{"formula": "CaPdB2O6", "sg": "R-3, #148", "xc": "r2SCAN meta-GGA", "vibrational contribution to the free energy at 50 K [meV atom⁻¹]": 100, "vibrational contribution to the free energy at 100 K [meV atom⁻¹]": 99, "vibrational contribution to the free energy at 200 K [meV atom⁻¹]": 93, "vibrational contribution to the free energy at 298 K [meV atom⁻¹]": 82, "vibrational contribution to the free energy at 600 K [meV atom⁻¹]": 17, "vibrational contribution to the free energy at 1000 K [meV atom⁻¹]": -120}
{"formula": "Pb2C2O4Cl2", "sg": "C2/m, #12", "xc": "r2SCAN meta-GGA", "vibrational contribution to the free energy at 50 K [meV atom⁻¹]": 79, "vibrational contribution to the free energy at 100 K [meV atom⁻¹]": 75, "vibrational contribution to the free energy at 200 K [meV atom⁻¹]": 58, "vibrational contribution to the free energy at 298 K [meV atom⁻¹]": 33, "vibrational contribution to the free energy at 600 K [meV atom⁻¹]": -78, "vibrational contribution to the free energy at 1000 K [meV atom⁻¹]": -277}
{"formula": "half-Heusler ScAuSn", "sg": "F-43m", "xc": "r2SCAN meta-GGA", "vibrational contribution to the free energy at 50 K [meV atom⁻¹]": 27, "vibrational contribution to the free energy at 100 K [meV atom⁻¹]": 22, "vibrational contribution to the free energy at 200 K [meV atom⁻¹]": 0.0, "vibrational contribution to the free energy at 298 K [meV atom⁻¹]": -33, "vibrational contribution to the free energy at 600 K [meV atom⁻¹]": -177, "vibrational contribution to the free energy at 1000 K [meV atom⁻¹]": -428}
{"formula": "KClO3 phase II", "xc": "r2SCAN meta-GGA", "vibrational contribution to the free energy at 50 K [meV atom⁻¹]": 67, "vibrational contribution to the free energy at 100 K [meV atom⁻¹]": 63, "vibrational contribution to the free energy at 200 K [meV atom⁻¹]": 47, "vibrational contribution to the free energy at 298 K [meV atom⁻¹]": 23, "vibrational contribution to the free energy at 600 K [meV atom⁻¹]": -87, "vibrational contribution to the free energy at 1000 K [meV atom⁻¹]": -286}
{"formula": "inverse perovskite SnSr3O", "xc": "r2SCAN+rVV10", "vibrational contribution to the free energy at 50 K [meV atom⁻¹]": 26, "vibrational contribution to the free energy at 100 K [meV atom⁻¹]": 21, "vibrational contribution to the free energy at 200 K [meV atom⁻¹]": -3, "vibrational contribution to the free energy at 298 K [meV atom⁻¹]": -38, "vibrational contribution to the free energy at 600 K [meV atom⁻¹]": -188, "vibrational contribution to the free energy at 1000 K [meV atom⁻¹]": -446}
{"formula": "MgMnSiO5", "sg": "P-1", "xc": "r2SCAN+U", "vibrational contribution to the free energy at 50 K [meV atom⁻¹]": 87, "vibrational contribution to the free energy at 100 K [meV atom⁻¹]": 86, "vibrational contribution to the free energy at 200 K [meV atom⁻¹]": 81, "vibrational contribution to the free energy at 298 K [meV atom⁻¹]": 69, "vibrational contribution to the free energy at 600 K [meV atom⁻¹]": 3, "vibrational contribution to the free energy at 1000 K [meV atom⁻¹]": -139}
{"formula": "Ba3Si6O12N2", "sg": "P-3", "xc": "r2SCAN meta-GGA", "vibrational contribution to the free energy at 50 K [meV atom⁻¹]": 89, "vibrational contribution to the free energy at 100 K [meV atom⁻¹]": 87, "vibrational contribution to the free energy at 200 K [meV atom⁻¹]": 79, "vibrational contribution to the free energy at 298 K [meV atom⁻¹]": 64, "vibrational contribution to the free energy at 600 K [meV atom⁻¹]": -14, "vibrational contribution to the free energy at 1000 K [meV atom⁻¹]": -168}
{"formula": "ScH2Br", "sg": "R-3m, #166", "xc": "r2SCAN+rVV10", "vibrational contribution to the free energy at 50 K [meV atom⁻¹]": 112, "vibrational contribution to the free energy at 100 K [meV atom⁻¹]": 110, "vibrational contribution to the free energy at 200 K [meV atom⁻¹]": 102, "vibrational contribution to the free energy at 298 K [meV atom⁻¹]": 87, "vibrational contribution to the free energy at 600 K [meV atom⁻¹]": 16, "vibrational contribution to the free energy at 1000 K [meV atom⁻¹]": -127}
{"formula": "MnGeO4", "sg": "Cmmm, #65", "xc": "r2SCAN+U", "vibrational contribution to the free energy at 50 K [meV atom⁻¹]": 83, "vibrational contribution to the free energy at 100 K [meV atom⁻¹]": 83, "vibrational contribution to the free energy at 200 K [meV atom⁻¹]": 78, "vibrational contribution to the free energy at 298 K [meV atom⁻¹]": 68, "vibrational contribution to the free energy at 600 K [meV atom⁻¹]": 2, "vibrational contribution to the free energy at 1000 K [meV atom⁻¹]": -137}
{"formula": "MoMgCa2O6", "sg": "P2_1/c, #14", "xc": "r2SCAN meta-GGA", "vibrational contribution to the free energy at 50 K [meV atom⁻¹]": 67, "vibrational contribution to the free energy at 100 K [meV atom⁻¹]": 65, "vibrational contribution to the free energy at 200 K [meV atom⁻¹]": 58, "vibrational contribution to the free energy at 298 K [meV atom⁻¹]": 42, "vibrational contribution to the free energy at 600 K [meV atom⁻¹]": -40, "vibrational contribution to the free energy at 1000 K [meV atom⁻¹]": -206}
{"formula": "Ba2CaGa2P4", "sg": "C2/m", "xc": "r2SCAN+rVV10", "vibrational contribution to the free energy at 50 K [meV atom⁻¹]": 33, "vibrational contribution to the free energy at 100 K [meV atom⁻¹]": 29, "vibrational contribution to the free energy at 200 K [meV atom⁻¹]": 10, "vibrational contribution to the free energy at 298 K [meV atom⁻¹]": -20, "vibrational contribution to the free energy at 600 K [meV atom⁻¹]": -152, "vibrational contribution to the free energy at 1000 K [meV atom⁻¹]": -387}
{"formula": "alpha-PbO2-type GeO2", "sg": "Pbcn", "xc": "r2SCAN meta-GGA", "vibrational contribution to the free energy at 50 K [meV atom⁻¹]": 85, "vibrational contribution to the free energy at 100 K [meV atom⁻¹]": 84, "vibrational contribution to the free energy at 200 K [meV atom⁻¹]": 80, "vibrational contribution to the free energy at 298 K [meV atom⁻¹]": 69, "vibrational contribution to the free energy at 600 K [meV atom⁻¹]": 5, "vibrational contribution to the free energy at 1000 K [meV atom⁻¹]": -133}